Relaxed structures from a DFT study of W on Si's site at the C core of the basal 90° Shockley partial in SiC (P63mc)

They can include metastable forms and reference structures, such as a clean host or a free molecule. Learned potentials proposed many of the starting structures, and made any amorphous part.

The defect in the dipole's cell (C448Si447W, charge +2), relaxed in r2SCAN:
896
Lattice="19.5304 -20.1947 -1.4829 17.7455 20.1947 1.5496 0 0 12.3107" pbc="T T T"
C 7.019 -2.975 -0.074
Si 5.318 -2.278 -0.078
C 19.1 -17.971 -0.023
Si 20.898 -17.345 -0.019
C 20.983 -15.453 0.001
C 15.688 -15.423 -0.009
Si 17.463 -14.799 -0.001
Si 22.774 -14.826 0.009
C 17.499 -12.907 0.018
C 22.815 -12.923 0.03
Si 15.737 -12.273 0.017
Si 21.041 -12.286 0.027
C 10.429 -10.412 0.023
C 15.737 -10.395 0.032
C 21.052 -10.391 0.042
Si 13.964 -9.776 0.031
Si 19.272 -9.759 0.041
C 8.648 -7.947 0.008
C 13.942 -7.898 0.046
Si 10.421 -7.353 0.036
C 31.809 -5.317 0.031
Si 6.937 -4.863 -0.031
Si 28.178 -4.585 0.037
C 33.728 -2.811 0.001
C 28.168 -2.608 0.003
Si 31.961 -2.154 -0.016
Si 26.389 -12.313 0.05
C 26.399 -10.398 0.054
Si 24.619 -9.749 0.052
C 19.251 -7.863 0.056
C 24.615 -7.832 0.064
C 29.972 -7.827 0.053
Si 15.698 -7.258 0.054
Si 21.023 -7.231 0.063
Si 26.398 -7.182 0.067
C 10.411 -5.5 0.054
C 15.646 -5.374 0.075
C 20.97 -5.339 0.082
C 26.383 -5.259 0.08
Si 12.139 -4.811 0.066
Si 17.395 -4.727 0.081
Si 22.738 -4.696 0.091
C 12.075 -2.921 0.096
C 17.281 -2.834 0.102
C 22.626 -2.8 0.119
Si 10.31 -2.368 0.084
Si 15.487 -2.219 0.106
Si 20.797 -2.189 0.11
Si 26.232 -2.087 0.129
C 15.263 -0.333 0.13
C 20.586 -0.304 0.128
Si 18.776 0.324 0.115
C 9.984 -0.503 0.163
Si 13.438 0.28 0.157
Si 24.05 0.375 0.186
C 25.861 -0.222 0.298
C 29.601 -0.198 1.306
C 7.817 -0.608 1.436
C 2.91 -0.322 1.434
Si 4.731 0.281 1.407
Si 31.409 0.394 1.435
Si 18.243 -17.331 1.518
C 23.655 -15.472 1.546
C 18.327 -15.441 1.536
Si 14.834 -14.772 1.533
Si 20.109 -14.811 1.543
Si 7.768 -7.348 1.541
C 7.778 -5.483 1.53
C 4.427 -2.887 1.473
C 30.992 -2.759 1.535
Si 7.825 -2.463 1.521
Si 2.7 -2.221 1.469
Si 34.662 -2.187 1.534
Si 29.202 -2.063 1.504
C 34.868 -0.292 1.499
Si 36.676 0.334 1.513
C 4.939 2.176 1.454
C 31.584 2.277 1.504
Si 6.762 2.791 1.501
Si 33.361 2.887 1.519
Si 28.169 3.027 1.528
C 6.82 4.685 1.511
C 28.181 4.871 1.542
Si 29.95 5.456 1.542
Si 10.431 10.437 1.544
C 15.798 12.31 1.533
C 21.1 12.283 1.54
Si 17.582 12.93 1.532
Si 22.871 12.884 1.541
Si 12.241 12.973 1.53
C 17.641 14.824 1.513
C 22.909 14.765 1.52
Si 19.43 15.448 1.511
Si 14.095 15.483 1.509
C 19.549 17.347 1.484
Si 17.804 17.993 1.482
C 14.857 -12.892 1.552
C 20.151 -12.913 1.562
C 25.487 -12.942 1.583
Si 13.093 -12.267 1.552
Si 18.383 -12.281 1.56
Si 23.71 -12.293 1.574
C 13.088 -10.402 1.566
C 18.389 -10.393 1.576
C 23.725 -10.389 1.587
Si 11.314 -9.802 1.564
Si 16.614 -9.763 1.574
Si 21.941 -9.754 1.585
Si 27.291 -9.749 1.597
C 11.302 -7.939 1.573
C 16.589 -7.874 1.59
C 21.928 -7.851 1.6
C 27.295 -7.821 1.602
Si 13.054 -7.292 1.584
Si 18.353 -7.242 1.597
Si 23.706 -7.212 1.606
Si 29.079 -7.176 1.591
C 13.015 -5.416 1.605
C 18.297 -5.354 1.616
C 23.666 -5.311 1.624
C 29.091 -5.239 1.578
Si 9.541 -4.894 1.585
Si 14.751 -4.749 1.614
Si 20.055 -4.714 1.624
Si 25.445 -4.651 1.629
Si 30.921 -4.664 1.567
C 9.546 -3.03 1.626
C 14.643 -2.855 1.638
C 19.938 -2.82 1.646
Si 12.855 -2.257 1.648
Si 18.129 -2.201 1.642
C 10.503 2.097 1.63
C 15.943 2.202 1.633
C 21.256 2.229 1.637
C 26.436 2.389 1.636
Si 12.313 2.771 1.631
Si 17.706 2.838 1.628
Si 22.99 2.881 1.639
C 12.241 4.673 1.594
C 17.619 4.726 1.604
C 22.926 4.762 1.607
Si 8.632 5.293 1.562
Si 14.028 5.333 1.595
Si 19.383 5.366 1.602
Si 24.666 5.434 1.594
C 8.638 7.219 1.554
C 13.995 7.24 1.574
C 19.342 7.257 1.581
C 24.646 7.302 1.577
C 29.955 7.323 1.56
Si 12.209 7.867 1.568
Si 17.561 7.88 1.576
Si 22.87 7.895 1.579
Si 28.182 7.926 1.563
C 12.208 9.779 1.551
C 17.551 9.771 1.557
C 22.858 9.767 1.564
Si 15.777 10.407 1.552
Si 21.089 10.396 1.558
Si 26.398 10.382 1.567
C 25.356 -2.748 1.665
Si 23.491 -2.162 1.662
C 12.533 -0.377 1.707
C 17.925 -0.315 1.654
C 23.233 -0.281 1.712
Si 16.109 0.31 1.661
Si 21.424 0.34 1.671
Si 10.63 0.189 1.768
Si 26.615 0.549 1.872
Si 28.841 0.556 2.815
C 6.969 -3.019 3.048
Si 5.292 -2.274 3.021
C 5.491 -0.368 2.972
C 32.222 -0.264 2.987
Si 2.053 0.32 2.985
Si 7.273 0.253 2.953
Si 34.03 0.352 3.033
C 7.644 2.116 3.022
C 2.234 2.21 3
C 29.009 2.395 3.045
Si 4.044 2.827 3.003
Si 30.77 2.951 3.05
Si 16.774 15.463 3.048
C 16.888 17.363 3.025
C 19.098 -17.971 3.057
Si 20.895 -17.344 3.062
C 20.982 -15.452 3.08
C 15.689 -15.423 3.069
Si 17.463 -14.799 3.077
Si 22.772 -14.825 3.089
C 17.499 -12.907 3.095
C 22.814 -12.921 3.108
Si 15.737 -12.273 3.094
Si 21.04 -12.285 3.105
Si 26.389 -12.312 3.129
C 10.429 -10.412 3.099
C 15.736 -10.394 3.109
C 21.052 -10.391 3.12
C 26.399 -10.397 3.133
Si 13.964 -9.775 3.107
Si 19.272 -9.759 3.118
Si 24.618 -9.748 3.13
C 8.648 -7.948 3.085
C 13.941 -7.896 3.121
C 19.251 -7.863 3.134
C 24.615 -7.832 3.142
C 29.972 -7.827 3.13
Si 10.418 -7.348 3.107
Si 15.697 -7.256 3.13
Si 21.023 -7.231 3.141
Si 26.398 -7.182 3.144
C 10.405 -5.49 3.124
C 15.644 -5.372 3.149
C 31.809 -5.317 3.108
Si 6.917 -4.88 3.07
Si 12.136 -4.81 3.147
Si 28.178 -4.585 3.115
C 33.728 -2.811 3.078
C 28.168 -2.608 3.08
Si 31.961 -2.155 3.061
C 34.202 2.24 3.057
Si 9.535 2.69 3.139
C 9.523 4.622 3.115
C 14.938 4.709 3.139
C 20.28 4.737 3.145
C 25.55 4.833 3.134
C 30.813 4.819 3.076
Si 5.924 5.343 3.051
Si 11.322 5.296 3.125
Si 16.713 5.353 3.138
Si 22.033 5.384 3.142
Si 27.303 5.472 3.092
C 11.311 7.219 3.106
C 16.673 7.251 3.117
C 21.998 7.268 3.121
C 27.297 7.329 3.1
Si 9.533 7.867 3.095
Si 14.887 7.873 3.111
Si 20.221 7.883 3.117
Si 25.522 7.915 3.112
C 9.537 9.788 3.084
C 14.883 9.772 3.093
C 20.208 9.766 3.099
C 25.512 9.775 3.106
Si 13.106 10.417 3.087
Si 18.438 10.402 3.093
Si 23.739 10.386 3.1
C 13.125 12.329 3.072
C 18.455 12.298 3.074
C 23.74 12.262 3.085
Si 14.918 12.943 3.069
Si 20.23 12.914 3.075
C 14.972 14.841 3.051
C 20.283 14.804 3.055
Si 22.063 15.41 3.056
C 20.97 -5.339 3.159
C 26.383 -5.259 3.157
Si 17.393 -4.726 3.157
Si 22.738 -4.696 3.168
C 12.068 -2.922 3.183
C 17.275 -2.833 3.176
C 22.626 -2.8 3.196
Si 10.302 -2.387 3.211
Si 15.477 -2.218 3.179
Si 20.797 -2.189 3.187
Si 26.232 -2.087 3.207
C 15.24 -0.332 3.199
C 20.586 -0.304 3.205
Si 13.401 0.277 3.231
Si 18.775 0.324 3.191
C 13.244 2.17 3.176
C 18.612 2.215 3.17
C 23.873 2.261 3.185
Si 15.023 2.817 3.166
Si 20.361 2.853 3.171
Si 25.572 2.975 3.172
Si 24.051 0.375 3.263
C 25.862 -0.222 3.376
C 9.83 -0.554 3.466
C 8.259 -0.559 4.228
C 29.599 -0.198 4.384
Si 7.871 -2.399 4.545
C 2.882 -0.321 4.532
Si 4.681 0.298 4.517
Si 31.409 0.394 4.512
C 4.916 2.187 4.543
C 17.991 19.89 4.537
Si 18.242 -17.331 4.597
C 23.652 -15.468 4.628
C 18.327 -15.441 4.614
Si 14.834 -14.772 4.611
Si 20.109 -14.81 4.622
C 14.857 -12.892 4.629
C 20.151 -12.913 4.64
Si 13.093 -12.267 4.629
Si 18.383 -12.281 4.638
C 13.088 -10.402 4.642
Si 11.314 -9.802 4.639
C 11.301 -7.938 4.646
Si 7.767 -7.357 4.622
C 7.778 -5.503 4.611
Si 30.921 -4.664 4.644
C 4.411 -2.886 4.56
C 30.992 -2.759 4.613
Si 2.689 -2.219 4.556
Si 34.661 -2.187 4.613
Si 29.202 -2.064 4.582
C 34.866 -0.292 4.579
Si 36.673 0.334 4.595
C 31.584 2.277 4.582
Si 6.752 2.794 4.561
Si 33.361 2.886 4.597
Si 28.169 3.027 4.605
C 6.812 4.689 4.591
C 28.181 4.87 4.62
Si 8.625 5.291 4.64
Si 29.95 5.456 4.619
C 8.636 7.22 4.632
C 29.955 7.323 4.637
Si 12.206 7.864 4.644
Si 28.182 7.926 4.64
C 12.207 9.777 4.627
C 17.551 9.77 4.635
C 22.857 9.767 4.641
Si 10.43 10.437 4.622
Si 15.777 10.407 4.629
Si 21.087 10.393 4.636
Si 26.398 10.382 4.643
C 15.798 12.309 4.611
C 21.095 12.279 4.617
Si 17.581 12.929 4.61
Si 22.865 12.876 4.621
Si 12.241 12.973 4.608
C 17.639 14.824 4.591
C 22.895 14.75 4.604
Si 19.428 15.447 4.59
Si 14.095 15.483 4.586
C 19.544 17.347 4.565
Si 17.799 17.993 4.561
C 25.487 -12.941 4.663
Si 23.71 -12.292 4.653
C 18.389 -10.393 4.653
C 23.724 -10.389 4.665
Si 16.614 -9.763 4.651
Si 21.941 -9.754 4.663
Si 27.291 -9.748 4.674
C 16.589 -7.874 4.666
C 21.928 -7.851 4.677
C 27.295 -7.821 4.68
Si 13.055 -7.295 4.66
Si 18.353 -7.242 4.674
Si 23.706 -7.212 4.684
Si 29.079 -7.175 4.668
C 13.018 -5.42 4.68
C 18.297 -5.354 4.692
C 23.667 -5.311 4.701
C 29.091 -5.239 4.656
Si 9.539 -4.915 4.67
Si 14.753 -4.751 4.691
Si 20.055 -4.714 4.701
Si 25.445 -4.651 4.706
C 9.548 -3.079 4.723
C 14.648 -2.857 4.716
C 19.938 -2.82 4.721
C 25.357 -2.748 4.742
Si 12.864 -2.26 4.731
Si 18.128 -2.202 4.716
Si 23.492 -2.162 4.74
C 17.923 -0.316 4.726
Si 16.105 0.309 4.73
Si 21.425 0.34 4.747
C 10.503 2.088 4.708
C 15.943 2.202 4.707
C 21.256 2.229 4.714
C 26.436 2.389 4.713
Si 12.306 2.771 4.705
Si 17.706 2.838 4.703
Si 22.99 2.881 4.717
C 12.238 4.672 4.671
C 17.619 4.726 4.681
C 22.926 4.762 4.684
Si 14.025 5.332 4.672
Si 19.383 5.366 4.679
Si 24.666 5.434 4.672
C 13.993 7.239 4.652
C 19.342 7.257 4.659
C 24.646 7.302 4.654
Si 17.561 7.879 4.653
Si 22.87 7.895 4.656
C 12.556 -0.377 4.8
C 23.234 -0.281 4.789
Si 10.682 0.19 4.913
Si 26.614 0.549 4.948
Si 7.472 0.214 5.858
Si 28.842 0.556 5.894
C 5.601 -0.361 5.991
C 19.097 -17.969 6.137
Si 20.895 -17.342 6.142
C 15.688 -15.423 6.147
Si 6.929 -4.86 6.133
C 7.001 -2.983 6.091
Si 5.32 -2.259 6.078
Si 31.96 -2.155 6.14
C 32.221 -0.264 6.065
Si 2.046 0.322 6.074
Si 34.029 0.352 6.112
C 7.677 2.11 6.068
C 2.23 2.213 6.085
C 34.201 2.24 6.135
C 29.009 2.396 6.123
Si 4.04 2.834 6.085
Si 30.77 2.951 6.127
Si 5.924 5.343 6.128
C 13.125 12.329 6.149
Si 14.918 12.943 6.147
C 14.971 14.841 6.129
C 20.279 14.803 6.135
Si 22.056 15.411 6.137
Si 16.773 15.463 6.127
C 16.887 17.363 6.106
C 20.981 -15.45 6.16
Si 17.463 -14.798 6.155
Si 22.772 -14.824 6.168
C 17.499 -12.907 6.173
C 22.814 -12.921 6.188
Si 15.737 -12.273 6.172
Si 21.04 -12.285 6.183
Si 26.39 -12.312 6.207
C 10.431 -10.414 6.176
C 15.737 -10.395 6.186
C 21.052 -10.391 6.197
C 26.399 -10.397 6.211
Si 13.964 -9.777 6.184
Si 19.272 -9.759 6.196
Si 24.618 -9.749 6.207
C 8.649 -7.954 6.164
C 13.942 -7.899 6.197
C 19.251 -7.863 6.211
C 24.615 -7.832 6.22
C 29.972 -7.826 6.208
Si 10.421 -7.358 6.186
Si 15.698 -7.258 6.207
Si 21.022 -7.231 6.218
Si 26.398 -7.182 6.222
C 10.413 -5.508 6.204
C 15.647 -5.374 6.225
C 20.97 -5.339 6.236
C 26.383 -5.259 6.235
C 31.809 -5.316 6.186
Si 12.142 -4.821 6.224
Si 17.395 -4.728 6.233
Si 22.738 -4.696 6.246
Si 28.178 -4.585 6.192
C 33.728 -2.811 6.157
C 28.168 -2.608 6.158
C 13.25 2.17 6.25
C 18.613 2.215 6.245
Si 9.547 2.695 6.209
Si 15.027 2.819 6.241
Si 20.362 2.853 6.247
Si 25.572 2.975 6.25
C 9.529 4.627 6.192
C 14.94 4.71 6.215
C 20.281 4.737 6.223
C 25.55 4.833 6.212
C 30.813 4.819 6.153
Si 11.324 5.299 6.202
Si 16.715 5.354 6.214
Si 22.033 5.383 6.219
Si 27.303 5.471 6.169
C 11.312 7.221 6.184
C 16.674 7.252 6.195
C 21.999 7.268 6.198
C 27.297 7.329 6.177
Si 9.533 7.867 6.171
Si 14.888 7.873 6.188
Si 20.221 7.883 6.195
Si 25.522 7.915 6.189
C 9.537 9.788 6.161
C 14.883 9.773 6.17
C 20.207 9.766 6.178
C 25.512 9.774 6.183
Si 13.106 10.416 6.164
Si 18.437 10.402 6.171
Si 23.738 10.383 6.179
C 18.454 12.298 6.152
C 23.738 12.256 6.163
Si 20.229 12.913 6.153
C 12.085 -2.935 6.262
C 17.282 -2.835 6.253
C 22.626 -2.8 6.273
Si 10.323 -2.411 6.287
Si 15.488 -2.219 6.255
Si 20.797 -2.189 6.263
Si 26.232 -2.088 6.284
C 15.26 -0.333 6.276
C 20.588 -0.304 6.28
Si 13.433 0.278 6.308
Si 18.778 0.324 6.264
Si 24.05 0.376 6.341
C 23.873 2.261 6.262
C 25.864 -0.222 6.454
C 9.893 -0.576 6.568
C 8.321 -0.561 7.252
C 29.597 -0.198 7.462
C 4.431 -2.877 7.627
Si 7.895 -2.394 7.601
Si 2.705 -2.217 7.628
C 2.929 -0.319 7.597
Si 4.758 0.293 7.557
Si 31.408 0.395 7.591
C 4.936 2.184 7.612
Si 6.773 2.778 7.61
C 19.54 17.346 7.649
Si 17.797 17.993 7.644
C 17.987 19.891 7.623
Si 18.241 -17.329 7.675
C 23.658 -15.474 7.704
C 18.326 -15.44 7.692
Si 14.834 -14.772 7.688
Si 20.108 -14.809 7.7
C 14.858 -12.892 7.707
C 20.15 -12.912 7.718
C 25.49 -12.947 7.74
Si 13.093 -12.268 7.707
Si 18.383 -12.281 7.716
Si 23.711 -12.294 7.731
C 13.09 -10.404 7.72
C 18.389 -10.393 7.731
C 23.726 -10.391 7.743
Si 11.315 -9.806 7.718
Si 16.614 -9.763 7.729
Si 21.942 -9.755 7.74
C 11.304 -7.945 7.725
C 16.589 -7.874 7.744
Si 7.767 -7.355 7.696
Si 13.058 -7.301 7.737
Si 29.079 -7.175 7.746
C 7.78 -5.497 7.681
C 29.091 -5.239 7.733
Si 9.545 -4.926 7.744
Si 30.921 -4.664 7.722
C 30.992 -2.758 7.691
Si 34.66 -2.187 7.692
Si 29.201 -2.064 7.66
C 34.866 -0.292 7.659
Si 36.672 0.335 7.677
C 31.583 2.278 7.66
Si 33.36 2.887 7.675
Si 28.169 3.027 7.683
C 6.821 4.68 7.662
C 12.243 4.674 7.747
C 28.181 4.87 7.698
Si 8.63 5.294 7.713
Si 14.029 5.335 7.748
Si 24.666 5.434 7.75
Si 29.951 5.456 7.697
C 8.637 7.221 7.709
C 13.995 7.241 7.729
C 19.343 7.258 7.736
C 24.646 7.301 7.732
C 29.956 7.322 7.715
Si 12.208 7.867 7.72
Si 17.561 7.88 7.731
Si 22.87 7.894 7.734
Si 28.182 7.925 7.717
C 12.208 9.779 7.705
C 17.551 9.771 7.713
C 22.857 9.765 7.72
Si 10.431 10.438 7.699
Si 15.777 10.407 7.706
Si 21.088 10.395 7.713
Si 26.399 10.379 7.722
C 15.798 12.31 7.689
C 21.098 12.281 7.695
Si 17.581 12.929 7.688
Si 22.869 12.882 7.697
Si 12.241 12.973 7.686
C 17.638 14.823 7.67
C 22.904 14.759 7.679
Si 19.426 15.448 7.67
Si 14.095 15.483 7.664
Si 27.292 -9.748 7.752
C 21.928 -7.851 7.755
C 27.295 -7.82 7.758
Si 18.353 -7.243 7.752
Si 23.706 -7.212 7.761
C 13.025 -5.429 7.756
C 18.297 -5.355 7.77
C 23.666 -5.311 7.779
Si 14.759 -4.755 7.768
Si 20.056 -4.715 7.778
Si 25.445 -4.651 7.784
C 9.562 -3.095 7.796
C 14.664 -2.861 7.792
C 19.94 -2.821 7.799
C 25.356 -2.747 7.82
Si 12.886 -2.267 7.804
Si 18.133 -2.203 7.793
Si 23.491 -2.162 7.817
C 17.935 -0.317 7.803
Si 16.125 0.31 7.804
Si 21.424 0.34 7.825
C 10.521 2.081 7.782
C 15.949 2.203 7.782
C 21.255 2.229 7.792
C 26.436 2.389 7.791
Si 12.318 2.774 7.778
Si 17.71 2.839 7.78
Si 22.99 2.88 7.795
C 17.621 4.727 7.758
C 22.925 4.761 7.762
Si 19.384 5.366 7.757
C 12.603 -0.38 7.873
C 23.234 -0.281 7.867
Si 10.746 0.176 7.986
Si 26.614 0.549 8.028
Si 7.519 0.222 8.893
Si 28.842 0.556 8.974
Si 5.334 -2.257 9.149
C 5.651 -0.363 9.062
C 32.22 -0.264 9.143
Si 2.075 0.322 9.14
C 7.699 2.112 9.141
C 19.1 -17.969 9.212
Si 20.898 -17.344 9.216
C 20.983 -15.452 9.235
C 15.688 -15.423 9.225
Si 17.462 -14.798 9.233
Si 22.774 -14.826 9.244
Si 15.737 -12.273 9.25
C 8.65 -7.952 9.239
Si 6.936 -4.86 9.204
C 7.014 -2.977 9.155
C 33.727 -2.811 9.235
C 28.168 -2.608 9.236
Si 31.96 -2.154 9.218
Si 34.027 0.353 9.19
C 2.241 2.212 9.159
C 34.2 2.241 9.213
C 29.009 2.396 9.201
Si 4.054 2.826 9.155
Si 30.769 2.951 9.206
C 30.812 4.819 9.231
Si 5.929 5.334 9.2
Si 27.303 5.471 9.247
Si 9.534 7.869 9.248
C 9.538 9.789 9.239
C 14.883 9.774 9.248
Si 13.106 10.417 9.241
Si 18.438 10.403 9.249
C 13.125 12.33 9.227
C 18.456 12.299 9.23
C 23.739 12.257 9.239
Si 14.918 12.944 9.224
Si 20.232 12.915 9.23
C 14.971 14.841 9.207
C 20.285 14.806 9.211
Si 22.065 15.418 9.209
Si 16.773 15.463 9.206
C 16.885 17.363 9.186
C 17.499 -12.907 9.251
C 22.815 -12.923 9.264
Si 21.041 -12.285 9.26
Si 26.39 -12.313 9.283
C 10.431 -10.413 9.255
C 15.737 -10.395 9.265
C 21.052 -10.391 9.275
C 26.4 -10.398 9.288
Si 13.964 -9.777 9.263
Si 19.272 -9.759 9.274
Si 24.619 -9.749 9.285
C 13.942 -7.899 9.278
C 19.251 -7.863 9.289
C 24.615 -7.832 9.298
C 29.972 -7.826 9.286
Si 10.424 -7.362 9.264
Si 15.698 -7.259 9.286
Si 21.023 -7.232 9.296
Si 26.398 -7.182 9.3
C 10.419 -5.513 9.28
C 15.648 -5.375 9.305
C 20.97 -5.339 9.315
C 26.383 -5.259 9.313
C 31.809 -5.317 9.264
Si 12.153 -4.832 9.299
Si 17.397 -4.729 9.312
Si 22.738 -4.696 9.324
Si 28.178 -4.585 9.27
C 12.114 -2.953 9.332
C 17.287 -2.836 9.332
Si 10.362 -2.442 9.344
Si 15.496 -2.221 9.333
Si 20.797 -2.189 9.342
C 15.288 -0.334 9.348
Si 18.777 0.323 9.345
C 13.267 2.175 9.322
C 18.612 2.215 9.325
C 23.872 2.261 9.34
Si 9.57 2.709 9.275
Si 15.037 2.824 9.316
Si 20.362 2.852 9.326
Si 25.572 2.975 9.328
C 9.536 4.633 9.265
C 14.945 4.714 9.292
C 20.28 4.737 9.301
C 25.55 4.833 9.29
Si 11.332 5.305 9.277
Si 16.718 5.356 9.292
Si 22.033 5.383 9.297
C 11.314 7.224 9.261
C 16.676 7.253 9.272
C 21.999 7.267 9.276
C 27.298 7.329 9.255
Si 14.89 7.875 9.265
Si 20.221 7.883 9.273
Si 25.522 7.914 9.267
C 20.208 9.767 9.255
C 25.512 9.773 9.262
Si 23.738 10.384 9.256
C 22.626 -2.8 9.352
Si 26.232 -2.088 9.362
C 20.587 -0.304 9.36
Si 13.482 0.283 9.37
Si 24.05 0.375 9.419
C 25.863 -0.222 9.532
C 9.98 -0.613 9.588
C 8.498 -0.589 10.222
C 29.599 -0.198 10.54
Si 4.793 0.286 10.628
C 4.436 -2.882 10.696
Si 7.918 -2.421 10.665
Si 2.71 -2.218 10.702
Si 29.201 -2.064 10.737
C 2.946 -0.321 10.672
C 34.869 -0.291 10.733
Si 36.677 0.335 10.748
Si 31.408 0.395 10.669
C 4.95 2.178 10.69
C 31.583 2.278 10.738
Si 6.775 2.772 10.671
C 6.829 4.672 10.743
C 17.641 14.824 10.747
Si 19.43 15.449 10.745
Si 14.095 15.483 10.742
C 19.549 17.349 10.721
Si 17.804 17.994 10.718
C 18.004 19.891 10.696
Si 18.243 -17.33 10.751
C 23.659 -15.475 10.779
C 18.327 -15.441 10.769
Si 14.834 -14.772 10.766
Si 20.109 -14.81 10.776
C 14.857 -12.892 10.785
C 20.151 -12.913 10.795
C 25.49 -12.947 10.815
Si 13.093 -12.268 10.785
Si 18.383 -12.281 10.793
Si 23.712 -12.295 10.807
C 13.089 -10.403 10.799
C 18.389 -10.393 10.809
C 23.726 -10.391 10.82
Si 11.314 -9.804 10.798
Si 16.614 -9.763 10.808
Si 21.942 -9.755 10.818
Si 27.292 -9.748 10.829
C 11.303 -7.941 10.807
C 16.589 -7.874 10.823
C 21.928 -7.851 10.833
C 27.296 -7.821 10.835
Si 7.768 -7.355 10.772
Si 13.057 -7.298 10.82
Si 18.353 -7.243 10.83
Si 23.706 -7.212 10.839
Si 29.079 -7.175 10.824
C 7.783 -5.497 10.755
C 13.023 -5.425 10.841
C 18.297 -5.355 10.849
C 29.091 -5.239 10.811
Si 9.551 -4.931 10.819
Si 14.759 -4.754 10.848
Si 30.921 -4.664 10.8
C 30.992 -2.759 10.768
Si 34.662 -2.187 10.768
C 10.546 2.1 10.84
Si 12.337 2.786 10.848
Si 33.36 2.887 10.753
Si 28.169 3.027 10.761
C 12.252 4.683 10.824
C 17.62 4.727 10.836
C 22.925 4.761 10.84
C 28.181 4.87 10.776
Si 8.637 5.296 10.787
Si 14.035 5.339 10.825
Si 19.384 5.366 10.835
Si 24.666 5.434 10.828
Si 29.95 5.456 10.775
C 8.639 7.221 10.786
C 13.998 7.244 10.807
C 19.342 7.258 10.814
C 24.646 7.302 10.81
C 29.956 7.323 10.793
Si 12.211 7.87 10.797
Si 17.562 7.881 10.809
Si 22.87 7.895 10.812
Si 28.182 7.925 10.796
C 12.208 9.78 10.783
C 17.551 9.771 10.791
C 22.857 9.766 10.797
Si 10.431 10.438 10.777
Si 15.777 10.408 10.784
Si 21.089 10.396 10.791
Si 26.399 10.379 10.799
C 15.798 12.31 10.766
C 21.1 12.283 10.772
Si 17.583 12.93 10.765
Si 22.871 12.883 10.773
Si 12.241 12.973 10.763
C 22.909 14.763 10.753
C 23.666 -5.311 10.857
Si 20.056 -4.715 10.857
Si 25.445 -4.651 10.862
C 9.577 -3.105 10.855
C 14.666 -2.862 10.872
C 19.94 -2.821 10.879
C 25.356 -2.748 10.898
Si 12.89 -2.265 10.877
Si 18.131 -2.203 10.875
Si 23.491 -2.162 10.896
C 12.658 -0.373 10.916
C 17.93 -0.317 10.887
C 23.233 -0.281 10.945
Si 16.118 0.31 10.891
Si 21.424 0.34 10.904
C 15.945 2.203 10.865
C 21.255 2.229 10.87
C 26.436 2.389 10.869
Si 17.708 2.839 10.86
Si 22.989 2.88 10.873
Si 10.845 0.199 10.984
Si 26.615 0.549 11.107
W 7.787 0.188 12.053
Si 28.841 0.556 12.051
C 5.628 -0.4 12.16
C 32.222 -0.264 12.219
Si 2.067 0.32 12.211
C 2.241 2.211 12.232
Si 4.054 2.825 12.232
Si 34.03 0.352 12.266
C 7.735 2.167 12.261
C 34.201 2.24 12.29
C 29.009 2.396 12.279
Si 30.769 2.951 12.283
C 9.546 4.646 12.342
C 30.812 4.819 12.309
Si 5.929 5.335 12.28
Si 27.303 5.471 12.325
C 11.317 7.227 12.339
C 27.297 7.329 12.333
Si 9.535 7.868 12.326
Si 14.889 7.875 12.344
Si 25.522 7.915 12.345
C 9.538 9.788 12.317
C 14.883 9.774 12.326
C 20.208 9.767 12.333
C 25.512 9.775 12.34
Si 13.106 10.417 12.32
Si 18.438 10.403 12.327
Si 23.738 10.385 12.333
C 13.125 12.329 12.305
C 18.456 12.299 12.308
C 23.74 12.259 12.317
Si 14.919 12.944 12.302
Si 20.233 12.915 12.307
C 14.972 14.841 12.284
C 20.287 14.805 12.287
Si 22.067 15.415 12.283
Si 16.774 15.464 12.282
C 16.888 17.363 12.26
C 13.25 2.173 12.409
C 18.611 2.215 12.404
C 23.872 2.261 12.418
Si 9.629 2.739 12.359
Si 15.029 2.82 12.4
Si 20.361 2.853 12.404
Si 25.572 2.975 12.406
C 14.941 4.711 12.372
C 20.28 4.737 12.379
C 25.55 4.833 12.368
Si 11.341 5.312 12.356
Si 16.716 5.355 12.371
Si 22.033 5.384 12.375
C 16.674 7.252 12.35
C 21.999 7.268 12.354
Si 20.221 7.884 12.351
C 18 19.89 13.767
